Computed values

gaseous SnH3(CF3), name: trihydrido(trifluoromethyl)tin by G0W0@ωB97X-D3(BJ)//ωB97X-D3(BJ) (remark: not checked against measurements) → binding energy of occupied level 8 (counted from the highest, with levels of like energy grouped) 19.8 eV, binding energy of occupied level 9 (counted from the highest, with levels of like energy grouped) 23.1 eV, binding energy of occupied level 10 (counted from the highest, with levels of like energy grouped) 37.8 eV, binding energy of occupied level 11 (counted from the highest, with levels of like energy grouped) 40.3 eV
gaseous Sn(CH2SiMe3)Cl3, name: trichloro(trimethylsilylmethyl)tin by G0W0@ωB97X-D3(BJ)//ωB97X-D3(BJ) (remark: not checked against measurements) → binding energy of occupied level 8 (counted from the highest, with levels of like energy grouped) 14.3 eV, binding energy of occupied level 9 (counted from the highest, with levels of like energy grouped) 14.7 eV, binding energy of occupied level 10 (counted from the highest, with levels of like energy grouped) 15.0 eV, binding energy of occupied level 11 (counted from the highest, with levels of like energy grouped) 15.3 eV, binding energy of occupied level 12 (counted from the highest, with levels of like energy grouped) 16.1 eV, binding energy of occupied level 13 (counted from the highest, with levels of like energy grouped) 16.7 eV
gaseous TeF6, name: tellurium hexafluoride by G0W0@ωB97X-D3(BJ)//ωB97X-D3(BJ) (remark: not checked against measurements) → binding energy of occupied level 8 (counted from the highest, with levels of like energy grouped) 40.3 eV
gaseous GeBr3I, name: tribromoiodogermane by G0W0@ωB97X-D3(BJ)//ωB97X-D3(BJ) (remark: not checked against measurements) → binding energy of occupied level 8 (counted from the highest, with levels of like energy grouped) 22.0 eV, binding energy of occupied level 9 (counted from the highest, with levels of like energy grouped) 24.5 eV, binding energy of occupied level 10 (counted from the highest, with levels of like energy grouped) 25.4 eV
gaseous SbCl5, name: antimony pentachloride by G0W0@ωB97X-D3(BJ)//ωB97X-D3(BJ) (remark: not checked against measurements) → binding energy of occupied level 8 (counted from the highest, with levels of like energy grouped) 19.4 eV, binding energy of occupied level 9 (counted from the highest, with levels of like energy grouped) 25.0 eV, binding energy of occupied level 10 (counted from the highest, with levels of like energy grouped) 25.4 eV, binding energy of occupied level 11 (counted from the highest, with levels of like energy grouped) 26.0 eV, binding energy of occupied level 12 (counted from the highest, with levels of like energy grouped) 27.3 eV
gaseous AlMe2(NHMe), name: dimethyl(methylamido)aluminium by G0W0@ωB97X-D3(BJ)//ωB97X-D3(BJ) (remark: not checked against measurements) → binding energy of occupied level 8 (counted from the highest, with levels of like energy grouped) 16.1 eV, binding energy of occupied level 9 (counted from the highest, with levels of like energy grouped) 21.3 eV, binding energy of occupied level 10 (counted from the highest, with levels of like energy grouped) 21.8 eV, binding energy of occupied level 11 (counted from the highest, with levels of like energy grouped) 26.6 eV
gaseous S2F10, name: disulfur decafluoride by G0W0@ωB97X-D3(BJ)//ωB97X-D3(BJ) (remark: not checked against measurements) → binding energy of occupied level 8 (counted from the highest, with levels of like energy grouped) 20.4 eV, binding energy of occupied level 9 (counted from the highest, with levels of like energy grouped) 22.0 eV, binding energy of occupied level 10 (counted from the highest, with levels of like energy grouped) 22.9 eV, binding energy of occupied level 11 (counted from the highest, with levels of like energy grouped) 25.9 eV, binding energy of occupied level 12 (counted from the highest, with levels of like energy grouped) 27.1 eV, binding energy of occupied level 13 (counted from the highest, with levels of like energy grouped) 38.3 eV
gaseous InMeF(dmp), name: (3-dimethylaminopropyl)fluoro(methyl)indium by G0W0@ωB97X-D3(BJ)//ωB97X-D3(BJ) (remark: not checked against measurements) → binding energy of occupied level 8 (counted from the highest, with levels of like energy grouped) 13.5 eV, binding energy of occupied level 9 (counted from the highest, with levels of like energy grouped) 13.7 eV, binding energy of occupied level 10 (counted from the highest, with levels of like energy grouped) 13.7 eV, binding energy of occupied level 11 (counted from the highest, with levels of like energy grouped) 14.8 eV, binding energy of occupied level 12 (counted from the highest, with levels of like energy grouped) 15.3 eV, binding energy of occupied level 13 (counted from the highest, with levels of like energy grouped) 16.2 eV
gaseous In(OEt)3, name: triethoxoindium by G0W0@ωB97X-D3(BJ)//ωB97X-D3(BJ) (remark: not checked against measurements) → binding energy of occupied level 8 (counted from the highest, with levels of like energy grouped) 14.7 eV, binding energy of occupied level 9 (counted from the highest, with levels of like energy grouped) 15.3 eV, binding energy of occupied level 10 (counted from the highest, with levels of like energy grouped) 16.1 eV, binding energy of occupied level 11 (counted from the highest, with levels of like energy grouped) 16.3 eV, binding energy of occupied level 12 (counted from the highest, with levels of like energy grouped) 19.9 eV, binding energy of occupied level 13 (counted from the highest, with levels of like energy grouped) 20.2 eV
gaseous InEtCl2, name: dichloro(ethyl)indium by G0W0@ωB97X-D3(BJ)//ωB97X-D3(BJ) (remark: not checked against measurements) → binding energy of occupied level 8 (counted from the highest, with levels of like energy grouped) 15.5 eV, binding energy of occupied level 9 (counted from the highest, with levels of like energy grouped) 16.0 eV, binding energy of occupied level 10 (counted from the highest, with levels of like energy grouped) 20.8 eV, binding energy of occupied level 11 (counted from the highest, with levels of like energy grouped) 23.6 eV, binding energy of occupied level 12 (counted from the highest, with levels of like energy grouped) 24.4 eV, binding energy of occupied level 13 (counted from the highest, with levels of like energy grouped) 25.6 eV
gaseous SnH3(vinyl), name: trihydrido(vinyl)tin by G0W0@ωB97X-D3(BJ)//ωB97X-D3(BJ) (remark: not checked against measurements) → binding energy of occupied level 8 (counted from the highest, with levels of like energy grouped) 24.3 eV
gaseous TeMe(CF3), name: methyl(trifluoromethyl)tellurium by G0W0@ωB97X-D3(BJ)//ωB97X-D3(BJ) (remark: not checked against measurements) → binding energy of occupied level 8 (counted from the highest, with levels of like energy grouped) 17.8 eV, binding energy of occupied level 9 (counted from the highest, with levels of like energy grouped) 20.0 eV, binding energy of occupied level 10 (counted from the highest, with levels of like energy grouped) 20.5 eV, binding energy of occupied level 11 (counted from the highest, with levels of like energy grouped) 23.2 eV, binding energy of occupied level 12 (counted from the highest, with levels of like energy grouped) 23.8 eV, binding energy of occupied level 13 (counted from the highest, with levels of like energy grouped) 38.0 eV
gaseous ZnH(tBu), name: (tert-butyl)hydridozinc by G0W0@ωB97X-D3(BJ)//ωB97X-D3(BJ) (remark: not checked against measurements) → binding energy of occupied level 8 (counted from the highest, with levels of like energy grouped) 16.6 eV, binding energy of occupied level 9 (counted from the highest, with levels of like energy grouped) 16.8 eV, binding energy of occupied level 10 (counted from the highest, with levels of like energy grouped) 18.1 eV, binding energy of occupied level 11 (counted from the highest, with levels of like energy grouped) 22.1 eV, binding energy of occupied level 12 (counted from the highest, with levels of like energy grouped) 25.0 eV
gaseous Al(O2CH), name: (formato)aluminium by G0W0@ωB97X-D3(BJ)//ωB97X-D3(BJ) (remark: not checked against measurements) → binding energy of occupied level 8 (counted from the highest, with levels of like energy grouped) 31.2 eV, binding energy of occupied level 9 (counted from the highest, with levels of like energy grouped) 34.4 eV
gaseous GeCl(NH2), name: amidochlorogermanium by G0W0@ωB97X-D3(BJ)//ωB97X-D3(BJ) (remark: not checked against measurements) → binding energy of occupied level 8 (counted from the highest, with levels of like energy grouped) 24.2 eV, binding energy of occupied level 9 (counted from the highest, with levels of like energy grouped) 27.0 eV
gaseous Se(SiH3)2, name: bis(silyl)selenium by G0W0@ωB97X-D3(BJ)//ωB97X-D3(BJ) (remark: not checked against measurements) → binding energy of occupied level 8 (counted from the highest, with levels of like energy grouped) 22.0 eV
gaseous GaMe3(py), name: trimethyl(pyridine)gallium by G0W0@ωB97X-D3(BJ)//ωB97X-D3(BJ) (remark: not checked against measurements) → binding energy of occupied level 8 (counted from the highest, with levels of like energy grouped) 13.9 eV, binding energy of occupied level 9 (counted from the highest, with levels of like energy grouped) 14.6 eV, binding energy of occupied level 10 (counted from the highest, with levels of like energy grouped) 15.3 eV, binding energy of occupied level 11 (counted from the highest, with levels of like energy grouped) 15.7 eV, binding energy of occupied level 12 (counted from the highest, with levels of like energy grouped) 16.9 eV, binding energy of occupied level 13 (counted from the highest, with levels of like energy grouped) 17.0 eV